| Crystal | Case | Functional | Remark | Result |
|---|---|---|---|---|
| β-Si3N4(0001) with a NH2 coverage of 6.0 nm⁻² and a NH coverage of 6.0 nm⁻² | etch step (*N)SiF3 + HF(g) + HF(g) → *NH + HF(g) + SiF4(g) (HF breaking the last Si-N back bond, with a second HF as the proton's relay; once the site has reacted with 2 HF; the site also has a dative bond), 1.50 nm² cell | HSE06-D3(BJ)//r2SCAN+rVV10 | r2SCAN+rVV10 missed its lab check on barriers; a higher saddle may lie on the way; a lower path may exist; the reference surface relaxed to a lower form; the saddle covers only a later part of the step | transition-state energy relative to the separated reactants 0.65 eV |
| SiO2 in a low-density amorphous state | reaction Si-O + HCl → Si-Cl + H-O of one molecule with one Si-O bond, mean over 3 typical bonds | rev-vdW-DF2 on r2SCAN+rVV10 geometries | barely checked against measurements; the glass is a bond-switching model; probably about 0.2 eV too low, to judge by coupled cluster on molecules | energy of the activated complex relative to the free gas and the bare glass 1.63 eV; activation barrier ΔE‡ referenced to the molecule's most stable precursor state at the bond 1.94 eV |